{"formula": "MgPt2Al", "sg": "I4/mmm", "case": "neutral Pt vacancy, 32-atom cell, from the pure elements", "xc": "TM", "formation energy [eV]": 2.3}
{"formula": "Ca5Sn2Sb", "sg": "I4/mcm", "case": "neutral antisite Sn on the Ca sublattice (9-fold site), 32-atom supercell, referenced to the pure elements", "xc": "DFT-r2SCAN", "formation energy [eV]": 1.3}
{"formula": "Pt2Se3Te", "sg": "P2/m", "case": "neutral Se vacancy (site 3 of 3), 24-atom cell, from the pure elements", "xc": "optB88-vdW", "formation energy [eV]": 2.0}
{"formula": "Ga6PSb5", "sg": "Pmm2", "case": "neutral Sb interstitial, 24-atom supercell, referenced to the pure elements", "xc": "DFT-HSE06", "remark": "doubtful: it includes the strain energy of another functional's geometry", "formation energy [eV]": 3.7}
{"formula": "Sc2SeS", "sg": "R3m", "case": "neutral C interstitial, 52-atom supercell, referenced to the pure elements", "xc": "DFT-PBEsol", "formation energy [eV]": 3.3}
{"formula": "Pb4Cd3S7", "sg": "Cm", "case": "neutral H interstitial, 42-atom supercell, referenced to the pure elements", "xc": "DFT-HSE06", "remark": "doubtful: it includes the strain energy of another functional's geometry", "formation energy [eV]": 1.6}
{"formula": "Mg2RuPt9", "sg": "P4/mmm", "case": "neutral Pt vacancy (site 3 of 4), 24-atom cell, from the pure elements", "xc": "DFT-HSE06", "remark": "doubtful: it includes the strain energy of another functional's geometry", "formation energy [eV]": 1.8}
{"formula": "LaYPd2", "sg": "P4/mmm", "case": "neutral antisite Pd on the Y sublattice, 32-atom supercell, referenced to the pure elements", "xc": "DFT-r2SCAN", "remark": "doubtful", "formation energy [eV]": 0.8}